First-principles data

monoclinic HfO₂, titanium-nitrogen pair (Ti_{Hf}–Nᵢ) by HSE06 (remark: a lower state of Ti_Hf–N_i(-4) may be missing; Ti_Hf–N_i can rearrange into a lower defect) => net magnetic moment of the defect with charge -4 1 μB